Computed values

When K substituting for Ba in Ba2ZnTeO6 (I4/mmm) (1 in 6) is calculated with DFT-PBEsol, the cell length a is 5.740 angstrom, the c lattice constant is 8.163 angstrom, the ⟨dNN⟩ (dopant site, 12-fold coordination) is 2.903 angstrom and the relative variation of the volume per atom is -0.346 %.

We ran DFT-PBE on CoCu (#12) and found that its cell length a is 8.317 angstrom, its lattice parameter b is 2.499 angstrom, its c lattice constant is 4.462 angstrom, its volumetric mass density is 8.888 g/cm^3, its mean nearest-neighbour distance is 2.449 angstrom and its conventional-cell β is 99.19 degrees.

In the lab, AlN (F-43m) shows a band gap of 5.34 eV (zincblende). We ran DFT-PBE on AlN (F-43m) and found that its calculated bandgap energy is 3.25 eV.

When SnSiGe2 (#115) is calculated with DFT-r2SCAN, the arithmetic mean of the Voigt and Reuss shear moduli is 46.90 GPa, the Hill-averaged Young's modulus is 114.1 GPa and the mixing energy relative to SnGe and SiGe in the F-43m structure is 49.53 meV/atom.

When Si substituting for As in RbKAs2F12 (#2) (1 out of 4) is calculated with PBE0@PBE, the calculated widest gap in the density of states around EF is 6.564 eV, the calculated energy gap between occupied and unoccupied states is 1.831 eV, the total spin magnetic moment of the cell is 1 Bohr magnetons and the maximum local spin moment is 0.126 Bohr magnetons.

When a neutral Pb vacancy in Ru4Pb4O13 (#119) (42-atom cell, chemical potentials of the pure elements) is calculated with DFT-r2SCAN (remark: doubtful: it includes the strain energy of another functional's geometry), the defect formation energy is 2.31 eV.

When neutral antisite Te on the In sublattice (site 1 of 3) in InGaTe2 (#6) (24-atom cell, chemical potentials of the pure elements) is calculated with DFT-PBEsol (remark: doubtful), the defect formation energy is 0.79 eV.

When ScInO3 (R-3) is calculated with RPBE, the hole eff. mass (directional harmonic avg.) is 1.895 m_e.

When InGaPAs(11-20) surface (#156) (film thickness 4.1 Å) is calculated with DFT-PBE, the mean nearest-neighbour distance is 2.400 angstrom, the height difference between the highest and lowest nuclei in the film is 2.540 angstrom and the min. internuclear distance is 2.331 angstrom.

When neutral antisite Ni on the Al sublattice (next to 2 Co and 6 Ni) in CoNi2Al3 (#164) (36-atom cell, chemical potentials of the pure elements) is calculated with DFT-r2SCAN (remark: doubtful: it includes the strain energy of another functional's geometry), the defect formation energy is 0.31 eV.

When Ta2NbC3 (#71) is calculated with PW91, the electronic density of states near the Fermi level (within about 0.4 eV) is 0.326 states/eV per atom.

We ran HSE06@PBE on Na4SeO5 (#2) and found that its calculated bandgap energy is 2.98 eV.

We ran DFT-PBE on S substituting for As in Ga4AsSb3 (#160) (1 out of 4) and found that its ΔE_sub is 0.11 eV.

When CdZnSe2(11-20) surface (#160) (film thickness 4.1 Å) is calculated with DFT-PBEsol, the ionisation energy is 5.79 eV.

When CuNi11Al4 (#221) is calculated with DFT (LDA) (remark: doubtful: it includes the strain energy of another functional's geometry), the E_f is -0.39 eV per atom.

We ran PET-OMat-S (machine-learned potential) on Au substituting for Co in CoSi2 (#166) (-1% biaxial strain in the (111) plane, 1/8 doping) and found that its ΔE_sub is 1.93 eV.